{"formula": "Pd5SnSe2", "sg": "#139", "xc": "HSE06+D3(BJ)", "DOS near EF (about ±0.2 eV) [states/eV per atom]": 0.329}
{"formula": "PbSn4Te5", "sg": "#12", "case": "Ag incorporated on the Sn sublattice (site 2 of 2), 1 out of 12", "xc": "HSE06", "remark": "doubtful: it includes the strain energy of another functional's geometry", "substitutional energy [eV]": 0.37}
{"formula": "double perovskite MgLa2TiO6", "case": "Lu incorporated on the La sublattice, 1 out of 8", "xc": "r2SCAN", "calculated widest band gap in the vicinity of the Fermi level [eV]": 3.708, "calculated E_gap (HOMO-LUMO) [eV]": 3.708}
{"formula": "ZrIr2In", "sg": "#123", "xc": "PBEsol", "DOS near EF (about ±0.4 eV) [states/eV per atom]": 0.389}
{"formula": "Cd2HgMg2S4Se", "sg": "Imm2", "xc": "PBEsol", "remark": "doubtful: the cell and its end members may not have kept one structure", "energy of mixing ΔE_mix (reference states: Cd3Mg2S4Se and Hg3Mg2S4Se, both in space group Imm2) [meV/atom]": 3.237}
{"formula": "bridgmanite (MgSiO3)", "sg": "#62", "case": "In incorporated on the Mg sublattice, 1 out of 8", "xc": "r2SCAN", "total magnetization of the cell [μ_B]": 1, "largest local magnetic moment (spin contribution) [μ_B]": 0.280}
{"formula": "FeCoPd2Ni5", "sg": "#8", "xc": "PET-OMat-S (machine-learned potential)", "bulk modulus [GPa]": 172}
{"formula": "Ag6InSb", "sg": "#123", "case": "neutral Sb monovacancy, 32-atom supercell, elemental reference states", "xc": "LDA", "remark": "doubtful: it includes the strain energy of another functional's geometry", "defect formation enthalpy ΔHf [eV]": 1.67}
{"formula": "BaAg2SiSe2Te2", "sg": "C2", "case": "neutral Si vacancy, 32-atom cell, from the pure elements", "xc": "HSE06", "remark": "doubtful: it includes the strain energy of another functional's geometry", "defect formation enthalpy ΔHf [eV]": 2.40}
{"formula": "Cu2In2TeS3", "sg": "#5", "xc": "PET-OMat-S (machine-learned potential)", "E_f [eV atom⁻¹]": -0.42}
{"formula": "SrCuGaN", "sg": "#129", "xc": "r2SCAN", "calculated E_gap [eV]": 0.00}
{"formula": "SrCa2Ir(001) surface", "sg": "#63", "case": "13.8-Å-thick slab", "xc": "PET-MAD-S 1.6 (machine-learned potential)", "surface energy per unit area [J/m^2]": 0.53}
{"formula": "YTi2Rh2(100) surface", "sg": "#139", "case": "8.4-Å-thick slab", "xc": "optB86b-vdW", "calculated E_gap [eV]": 0.00}
{"formula": "HfCuZn", "sg": "#189", "xc": "vdW-DF3-opt2", "calculated E_gap [eV]": 0.00}
{"formula": "Ca2Ag3Ga4Al", "sg": "#115", "case": "neutral Ag monovacancy (8-fold site), 30-atom supercell, elemental reference states", "xc": "PBEsol", "defect formation enthalpy ΔHf [eV]": 1.35}
{"formula": "Y3PdCu2", "sg": "#123", "xc": "PET-OMat-S (machine-learned potential)", "E_f [eV atom⁻¹]": -0.46}